| Compound | Space group | Method | Remark | Excess enthalpy over a mechanical mixture of Fm-3m AgF and Fm-3m AgCl [meV atom⁻¹] |
|---|---|---|---|---|
| Ag3 Cl1 F2 | I4/mmm, no. 139 | SCAN | doubtful: it includes the strain energy of another functional's geometry | 15.64 |